[r²SCAN] (1 0 0)-oriented ordered Hf0.5Zr0.5NbSi surface [I4mm], 5.7 Å film: density of states within about 0.2 eV of the Fermi level = 0.951 states/eV per atom
[HSE] Mo [Im-3m], Zr substituting for Mo, 1 in 32: density of states within about 0.4 eV of the Fermi level = 0.454 states/eV per atom